{"formula": "polar orthorhombic (Pca21) Hf0.5Zr0.5O2 with C on 1.56% of the anion sites and compensating vacancies on 1.56% of the O sites", "case": "stress-free, one quasi-random Hf16Zr16CO62 cell", "xc": "r²SCAN+rVV10", "effective coordination number around C": 3.9, "mean C bond length [Å]": 2.192}